Calculations on SrAg<sub>2</sub> [Imma] (r2SCAN-relaxed structure, a < b < c) with LAK yield a mean Fermi velocity of 7.80 ×10⁵ m/s.
With DFT-HSE06, we obtain for Ca<sub>3</sub>Cu<sub>2</sub>Al<sub>7</sub> [R-3m] (r2SCAN-optimized geometry) a mean Fermi velocity of 8.19 ×10⁵ m/s.
With LAK, we obtain for Sr<sub>3</sub>In<sub>11</sub> [Immm] (r2SCAN-relaxed structure, a < b < c) a mean Fermi velocity of 8.17 ×10⁵ m/s.
With DFT-r2SCAN, we obtain for V5SiB2 [I4/mcm] (r2SCAN structure) a mean Fermi velocity of 3.21 ×10⁵ m/s.
Calculations on YPdGe [Imm2] (r2SCAN structure, axes a < c < b) with DFT-r2SCAN yield a mean Fermi velocity of 4.94 ×10⁵ m/s.
With DFT-HSE06, we obtain for Lu<sub>2</sub>MgGe<sub>2</sub> [P4/mbm] (r2SCAN-optimized geometry) a mean Fermi velocity of 6.43 ×10⁵ m/s.
With DFT-r2SCAN, we obtain for CuCo<sub>2</sub>S<sub>4</sub> (copper cobalt sulfide) [Fd-3m] (r2SCAN-optimized geometry) a mean Fermi velocity of 2.61 ×10⁵ m/s.
Calculations on ZrIrSi [Pnma] (r2SCAN structure, axes b < a < c) with LAK yield a mean Fermi velocity of 3.19 ×10⁵ m/s.
Calculations on BiReO<sub>4</sub> [Cmcm] (r2SCAN-relaxed structure, a < c < b) with DFT-HSE06 yield a mean Fermi velocity of 7.93 ×10⁵ m/s.
With LAK, we obtain for δ-tungsten monocarbide (r2SCAN-optimized geometry) a mean Fermi velocity of 5.84 ×10⁵ m/s.
Calculations on CaPtSi [P2<sub>1</sub>/c] (r²SCAN meta-GGA geometry, axes labelled c, a, b from longest to shortest) with DFT-HSE06 yield a mean Fermi velocity of 5.99 ×10⁵ m/s.
With r2SCAN + SOC, we obtain for fluorite-type niobium dihydride [Fm-3m] (r2SCAN-optimized geometry) a mean Fermi velocity of 6.04 ×10⁵ m/s.
Calculations on A15 Nb<sub>3</sub>In (r2SCAN-optimized geometry) with DFT-HSE06 (remark: the lattice has imaginary phonons at 295 K in one or more functionals) yield a mean Fermi velocity of 3.49 ×10⁵ m/s.
With DFT-r2SCAN, we obtain for Ta<sub>2</sub>V<sub>3</sub>Si [P6<sub>3</sub>/mmc] (r2SCAN-optimized geometry) a mean Fermi velocity of 2.96 ×10⁵ m/s.
Calculations on Au2Ga [Cmc21] (r2SCAN structure, axes a < c < b) with r2SCAN + SOC yield a mean Fermi velocity of 8.45 ×10⁵ m/s.
Calculations on Pd<sub>3</sub>As [I-4] (r2SCAN-optimized geometry) with DFT-PBEsol yield a mean Fermi velocity of 3.33 ×10⁵ m/s.
Calculations on SrAu<sub>2</sub>Si<sub>2</sub> [I4/mmm] (r2SCAN-optimized geometry) with DFT-PBEsol yield a mean Fermi velocity of 8.90 ×10⁵ m/s.
Calculations on MAX-phase niobium gallium carbide (r2SCAN-optimized geometry) with DFT-r2SCAN yield a mean Fermi velocity of 5.68 ×10⁵ m/s.
With DFT-HSE06, we obtain for WNiP2 [P63/mmc] (r2SCAN structure) a mean Fermi velocity of 5.97 ×10⁵ m/s.
With r2SCAN + SOC, we obtain for monoclinic Nb<sub>6</sub>C<sub>5</sub> (geometry optimized at the r²SCAN level, axis convention c < a < b) a mean Fermi velocity of 4.65 ×10⁵ m/s.
With r2SCAN + SOC, we obtain for L21 Ni<sub>2</sub>NbAl (r2SCAN-optimized geometry) (remark: the lattice has imaginary phonons at 295 K in one or more functionals) a mean Fermi velocity of 3.87 ×10⁵ m/s.
Calculations on NiAs-type rhodium monotelluride (r2SCAN-optimized geometry) with DFT-HSE06 yield a mean Fermi velocity of 7.96 ×10⁵ m/s.
With DFT-PBEsol, we obtain for Sr<sub>2</sub>Rh [Fm-3m] (r2SCAN-optimized geometry) (remark: the lattice has imaginary phonons at 295 K in one or more functionals) a mean Fermi velocity of 3.68 ×10⁵ m/s.
With r2SCAN + SOC, we obtain for Sr<sub>4</sub>In<sub>2</sub>N [I4<sub>1</sub>/amd] (r2SCAN-optimized geometry) a mean Fermi velocity of 3.49 ×10⁵ m/s.
Calculations on Rb5Cd2Tl11 [Amm2] (r2SCAN structure, axes a < c < b) with DFT-PBEsol yield a mean Fermi velocity of 6.00 ×10⁵ m/s.
Calculations on ZrPtSi [Pnma] (r²SCAN meta-GGA geometry, axes labelled c, a, b from longest to shortest) with DFT-HSE06 (remark: its Fermi surface is small, so slight doping could change this greatly) yield a mean Fermi velocity of 4.14 ×10⁵ m/s.
With DFT-HSE06, we obtain for Li2AgAl [F-43m] (r2SCAN structure) a mean Fermi velocity of 12.1 ×10⁵ m/s.
With DFT-HSE06, we obtain for Lu<sub>2</sub>Au<sub>2</sub>In [P4/mbm] (r2SCAN-optimized geometry) a mean Fermi velocity of 7.08 ×10⁵ m/s.
Calculations on NbSiAs [P4/nmm] (r2SCAN structure) with DFT-HSE06 yield a mean Fermi velocity of 5.18 ×10⁵ m/s.
Calculations on LaRu<sub>2</sub>As<sub>2</sub> [I4/mmm] (r2SCAN-optimized geometry) with DFT-r2SCAN yield a mean Fermi velocity of 5.37 ×10⁵ m/s.
Calculations on BaCd [Pm-3m] (r2SCAN-optimized geometry) with r2SCAN + SOC yield a mean Fermi velocity of 6.75 ×10⁵ m/s.
With DFT-r2SCAN, we obtain for CaNi<sub>2</sub>Zn<sub>3</sub> [P6/mmm] (r2SCAN-optimized geometry) a mean Fermi velocity of 5.32 ×10⁵ m/s.